DFT results

[RPBE] InTe [Fm-3m] (remark: on (100)): RPBE electric double-layer capacitance = 16.8 μF/cm², potential of zero charge (RPBE) = -0.35 V
[evGW0 from r2SCAN] MgP4 [P21/c, #14]: E_g^dir (evGW₀) = 1.54 eV
[r2SCAN+rVV10] K2Cu2GeSe4 [Ibam, #72]: mass density = 4.58 g/cc, energy above the lowest-energy combination of other phases = 13 meV/atom, atomisation energy per atom = 3.50 eV per atom
[the study of a defect (r2SCAN, against HSE06's band edges)] In4GeSe4 [Pa-3, #205], Ga interstitial: defect formation enthalpy at mid-gap E_F under the growth conditions most favourable to the defect = 0.91 eV, interstitial E_f at E_F = E_g/2 (elemental chemical potential) = 0.88 eV
[the study of a defect (r2SCAN, along one configuration coordinate)] Zn6VO4(PO4)3 [P1, #1], In substitutional on vanadium: full width at half-maximum (FWHM) of the defect-related PL band at room temperature = 0.72 eV, Huang–Rhys parameter S of the defect center = 30.3
[r2SCAN+rVV10] Cu6Sn5 [C2/c]: total magnetic moment per atom = 0.00 μB/atom
[DFT-HSE06] Ag8Ta3Nb4AsO24 [I4/mmm, #139]: E_f = -1.81 eV per atom
[r2SCAN+D4] HfTe5 [Cmcm], (010) surface: work function = 4.48 eV
[r2SCAN+rVV10] Eu2PBr2 [P-3m1, #164]: V/N = 30.3 Å³/atom
[DFT-r2SCAN] Zr3Ta2Ga3 [P63/mcm], (10-10) surface: fluorine adsorption energy calculated with the r²SCAN functional = -2.947 eV
[DFT-r2SCAN] Sr9Ge5 [P63/m, #176]: V/N = 33.1 Å³/atom
[DFT-r2SCAN] Fe3Pd8 [Cmmm], (111) surface: surface energy per unit area = 1.86 J/m^2
[DFT-r2SCAN] Ta2N3 [P21/m, #11], nonmagnetic calculation: V/N = 10.0 Å³/atom
[HSE06, as a correction to r2SCAN+rVV10] GeSiSe3 [C2/m, #12], (001) surface plane: ionisation energy calculated with HSE06 = 5.39 eV, HSE06 electron affinity of the most stable surface = 3.93 eV
[DFT-r2SCAN] Mg8Hg3PdS12 [P1, #1], (001) surface plane: surface energy per unit area = 0.47 J/m^2
[r2SCAN+rVV10] HfGeTe4 [Cmc21], (010) surface: EA (semi-local DFT) = 4.24 eV, ionisation energy I at the semilocal level = 4.60 eV